Computed values

Co3 Hf4 Ir4 Ni1 Zr4 (#215)
functional: DFT (r2SCAN)
remark: not the ground state
V/N: 17.1 Å^3/atom

Mo3S3SeTe2 (Cm), sheet, 1 layer
functional: HSE06+D3
theoretical energy band gap: 1.95 eV

NiAs-type AuSn, Si-for-Au substitution, on 1 of 16 sublattice sites
functional: hybrid DFT (HSE06)
energy of substitution: 1.22 eV

Mn1 O4 Sb1 (#13)
functional: SevenNet-0 (machine-learned potential)
V/N: 11.5 Å^3/atom